Mn3Co2IrSi6 (space group C2/m) by optB88-vdW (remark: doubtful: it includes the strain energy of another functional's geometry) → energy of mixing from MnCoSi2 and MnIrSi2 in the P4/mmm structure 7.968 meV/atom